With ωB97M-V/SMD//B3LYP-D4 with no outer waters, we obtain for the aqueous [Fe(NO2)(H2O)5]²⁺ ion (pentagonal bipyramidal, sextet, ligand bound by 2 O; ligand, in any protonation state: nitrite) a lowest Wiberg bond order from Fe to the ligand's O of 0.26, a highest Wiberg bond order from Fe to the ligand's O of 0.27, a lowest Fe–OH2 Wiberg bond index of 0.18 and a largest Wiberg index between iron and any aqua ligand of 0.26.